Simulation summary

formula  space group  method  remark  ΔE$_{f}$ [eV/atom]  experiment
ZrTiVS6  P3m1  r2SCAN+D3(BJ)  -  -1.47  -
Ga$_{4}$AlP$_{3}$As$_{2}$  R3m  DFT (PBEsol)  -  -0.39  -
Y$_{4}$Zr$_{3}$ScP$_{4}$  C2/m  DFT (PBEsol)  -  -1.15  -
W$_{8}$Al$_{3}$C  P422  MS2  doubtful: it includes the strain energy of another functional's geometry  0.33  -
PbGe2Br6  C2/m  PET-MAD-S 1.6 (machine-learned potential)  -  -0.80  -
Mg$_{2}$SiTe$_{2}$Se$_{2}$  Fmm2  DFT (PBEsol)  -  -0.65  -
NbCo$_{2}$Cu  Fm$\bar{3}$m  LAK  doubtful: a missing or small moment may come from starting with too little spin, or none  0.19  -
CaF$_{2}$  Pnnm  r2SCAN+D3(BJ)  doubtful: it includes the strain energy of another functional's geometry  -4.20  CaF2 (fluorite, Fm-3m): formation enthalpy -4.2369 eV/atom (298 K)
ScBi2SbSe2Te4  Pm  r2SCAN+D3(BJ)  -  -0.62  -
Cd$_{3}$Hg$_{2}$SeTe$_{4}$  R3m  r2SCAN meta-GGA  -  -0.44  -
BaZnAsH  P4/nmm  PET-MAD-S 1.6 (machine-learned potential)  -  -0.80  -
ScTiIrGa  P4mm  DFT-LDA  -  -0.75  -